Calculated properties

interstitial H in amorphous InGaZnO4, 168-atom sample no. 8, Fermi level at the conduction band minimum, against ½H2 by HSE06 (relaxed in HSE06) (remark: a learned potential made the glass; the activation energy is too high, to judge by measurements; corrected for the glass's own relaxation) -> formation plus migration energy for long-range diffusion, from the lowest-energy site, charge state +1 0.32 eV
interstitial H in amorphous In-Ga-Zn-O with an In:Ga:Zn atomic ratio of 2:1:1, Δμ = 0 relative to ½H₂, EF = CBM, sample 7 with 171 atoms by r²SCAN (remark: a learned potential made the glass; the activation energy is too high, to judge by measurements) -> formation plus migration energy for long-range diffusion, from the lowest-energy site, charge state +1 -0.21 eV
interstitial H in amorphous In-Ga-Zn-O with an In:Ga:Zn atomic ratio of 10:1:1, Δμ = 0 relative to ½H₂, EF = CBM, sample 6 with 177 atoms by HISS (remark: a learned potential made the glass; the activation energy is too high, to judge by measurements) -> formation plus migration energy for long-range diffusion, from the lowest-energy site, charge state +1 -0.05 eV
interstitial H in amorphous In-Al-Zn oxide (In:Al:Zn = 3:1:2), 154-atom sample no. 1, Fermi level at the conduction band minimum, against ½H2 by HSE06 (relaxed in HSE06) (remark: a learned potential made the glass; the activation energy is too high, to judge by measurements on In-Ga-Zn oxides) -> formation plus migration energy for long-range diffusion, from the lowest-energy site, charge state +1 0.27 eV
interstitial H in amorphous In-Si-Zn-O with an In:Si:Zn atomic ratio of 3:1:2, Δμ = 0 relative to ½H₂, EF = CBM, sample 6 with 145 atoms by r²SCAN (remark: a learned potential made the glass; the activation energy is too high, to judge by measurements on In-Ga-Zn oxides) -> formation plus migration energy for long-range diffusion, from the lowest-energy site, charge state +1 0.11 eV
H_i defect in amorphous In-W oxide, cation ratio In:W = 5:1, averaged over samples, Fermi level at EC, chemical potential from ½H₂ by HSE06 (relaxed in HSE06) (remark: a learned potential made the glass; the activation energy is too high, to judge by measurements on In-Ga-Zn oxides) -> formation plus migration energy for long-range diffusion, from the lowest-energy site, charge state +1 0.50 eV